{"compound": "bare amorphous InGaZnO4", "system": "surface Zn atom (bonded to 3 O, and to N of the adsorbate; 1.7 Å below the adsorbate-free surface's top heavy atom) beside intact adsorbed aniline, coverage 0.86 per nm²", "method": "PBEsol ΔSCF on r2SCAN+rVV10 geometries", "remark": "its lab check passed, but had no case like this; one small patch, and a learned potential made the glass; its calibration, in a metal, may not carry over", "Zn 2p3/2 binding energy (referenced to the vacuum level of the adsorbate-free surface, calibrated to one measured line) [eV]": 1027.30}